Calculated properties

Task: estimate the PBEsol ΔSCF on r2SCAN+rVV10 geometries result for an F atom (in F2HN, which has no bond to the surface; bonded to N; one of 2 alike) of reacted NF3 (split into F2HN (with H from the slab, with no bond to the surface) and F (on Ti)) on TiN(111), with a full layer of NH in the places of the next N (coverage 1.08 per nm²) (remark: its lab check passed, but had no case like this; an idealized termination; other products may be lower; a charge-transfer final state, so the main line may lie higher).
Answer: F 1s binding energy (referenced to the Fermi level, calibrated to one measured line) 686.43 eV

Task: estimate the rev-vdW-DF2 result for the band of the symmetric Si-C stretch of CH3 bonded to Si (one mode per cell) at the reacting site after the step SiMe3(NMe2) → SiMe3* + NMe2* on Ru(0001), with a quarter layer of O in hcp hollows (2×2) (1.0 nm² cell) (remark: such values missed their lab check in r2SCAN+rVV10; the product may have lower forms).
Answer: ν̃_harm 605 cm^-1

Task: estimate the optB88-vdW//rev-vdW-DF2 result for the reaction NiH(tmeda)Cl* + H* → Ni(tmeda)Cl* + H2* on Al-terminated Ni2Al3(10-11) (tmeda: tetramethylethylenediamine) (remark: the same calculation in rev-vdW-DF2 missed its lab check).
Answer: activation barrier with respect to the separately adsorbed reactants 1.51 eV

Task: estimate the DD-r2SCAN result for the Sn_Al defect in rhombohedral lanthanum aluminate (space group R-3c, No. 167) (in its lowest form at each charge) (remark: rough, as the host's stress is far from linear; not checked against measurements).
Answer: min eig(Pij), elastic dipole tensor, q = -1, EF − E_VBM = 0 (positive for expansion) 14.2 eV, intermediate principal double-force moment of the defect (elastic dipole, positive = expansive), charge -1, Fermi level at the top of the valence band 26.8 eV and largest elastic dipole eigenvalue at charge -1, Fermi energy at the valence-band maximum (positive if the lattice expands) 48.8 eV